First-principles data

Calculations on Ni6SiAs (space group P4/mmm) with optB86b-vdW yield an atomic volume of 11 Å^3/atom.